Task: estimate the DFT (PBEsol) result for Hf4Si3Ge (Pmm2).
Answer: incompressibility 120 GPa

Q: What does DFT (PBEsol) give for Al4 Ge1 Pt1 (P4/mmm)?
A: The incompressibility is 104 GPa.

Q: What does DFT (PBEsol) give for Cd2 Pb1 Se1 Sn1 Te3 (Pm)?
A: The incompressibility is 35 GPa.

Task: estimate the DFT (r2SCAN) result for Nb1 Ni1 (P4/mmm).
Answer: incompressibility 204 GPa

Task: estimate the DFT (PBEsol) result for Bi2 Ca1 O6 (P$\bar{3}$1m).
Answer: incompressibility 87 GPa

Q: What does SevenNet-l3i5 (machine-learned potential) give for Br1 I1 Na4 O1 (I4mm)?
A: The incompressibility is 21 GPa.

Task: estimate the DFT (PBEsol) result for Cd2 S5 Se1 Zn4 (P1).
Answer: incompressibility 70 GPa

Task: estimate the PET-OMat-S (machine-learned potential) result for Fe1 Nb1 W1 (Imma).
Answer: incompressibility 206 GPa

Q: What does SevenNet-l3i5 (machine-learned potential) give for La2 Mg1 O2 (I4/mmm)?
A: The incompressibility is 46 GPa.

Task: estimate the PET-MAD-S 1.6+D3(BJ) (machine-learned potential) result for Cs2K2OAt2 (I4/mmm).
Answer: incompressibility 10 GPa

Q: What does DFT (PBEsol) give for HfO2 (P42/nmc)?
A: The incompressibility is 207 GPa.
Measurements on HfO2 (PbCl2 type, Pnma) find a bulk modulus of 340 GPa.

Q: What does DFT (PBEsol) give for Mo2IrRu5Al4 (I4/mmm)?
A: The incompressibility is 252 GPa.

Task: estimate the DFT (PBEsol) result for VIrGe (F-43m).
Answer: incompressibility 205 GPa

Q: What does DFT (PBEsol) give for Ca2 Ir1 Pt3 (R$\bar{3}$m)?
A: The incompressibility is 161 GPa.

Q: What does hybrid DFT (HSE06) give for Ba1 Pd1 Zn2 (R$\bar{3}$m)?
A: The incompressibility is 47 GPa.

Task: estimate the hybrid DFT (HSE06) result for B1 Ir1 Ni2 Zn1 (P4/mmm).
Answer: incompressibility 207 GPa